Crystal; Symmetry; System; Method; Remark; Result
Ta3Nb5; P4/mmm; (110)-oriented surface, thickness t = 9.3 Å; HSE06; -; N(E) within ~0.2 eV of E_F 1.034 states/eV per atom
Ba4Sr4Ca5; I4/m; (101)-oriented surface, thickness t = 5.5 Å; HSE06; -; N(E) within ~0.2 eV of E_F 1.221 states/eV per atom
ZrTa8Nb2; C2/m; (001)-oriented surface, thickness t = 14.3 Å; r2SCAN; -; N(E) within ~0.2 eV of E_F 1.172 states/eV per atom
V5Co; Cmmm; (010)-oriented surface, thickness t = 18.3 Å; LDA; -; N(E) within ~0.2 eV of E_F 1.233 states/eV per atom
Ta3Ni4; I4/mmm; (100)-oriented surface, thickness t = 4.7 Å; SOGGA; -; N(E) within ~0.2 eV of E_F 1.255 states/eV per atom
Mg3Tb; Fm-3m; -; v2-sregTM; doubtful; "N(E) within ~0.2 eV of E_F 1.980 states/eV per atom; ⟨v_F⟩ 1.321 10⁵ m/s; spin polarisation in the vicinity of the Fermi level -79.07 %"
LaRh2P2; P4/nmm; -; rVV10; -; N(E) within ~0.2 eV of E_F 0.596 states/eV per atom
Sc6Ga2N; Fm-3m; (111)-oriented surface, thickness t = 20.1 Å; HSE06; -; N(E) within ~0.2 eV of E_F 0.686 states/eV per atom